Simulation summary

Task: estimate the r²SCAN result for H_i at the 90° C-core Shockley partial in SiC (silicon carbide) (F-43m, cubic) (Burgers vector 1/6⟨112⟩, line along ⟨110⟩, glide plane (111), core structure: glide set, with the double-period reconstruction, one defect per 12.3 Å of line) (remark: not checked against measurements).
Answer: Fermi level above the bulk VBM at which the defect in the bulk changes between charge states +1 and -1 1.30 eV

Q: What does HSE06 on r2SCAN geometries give for interstitial Hf at the 90° Shockley partial in Si (Fd-3m) (Burgers vector 1/6⟨112⟩, line along ⟨110⟩, glide plane (111), core structure: glide set, with the double-period reconstruction, one defect per 15.4 Å of line) (remark: not checked against measurements)?
A: The Fermi level above the bulk VBM at which the defect in the bulk changes between charge states +1 and 0 is 0.95 eV and the Fermi level above the bulk VBM at which the defect in the bulk changes between charge states 0 and -1 is 1.10 eV.